DFT results

With r2SCAN meta-GGA, we obtain for monoclinic Sn4PtPd3 (Pm) a wavenumber of the lowest-lying optical phonon at the Brillouin zone centre (negative if imaginary) of 59.75 1/cm.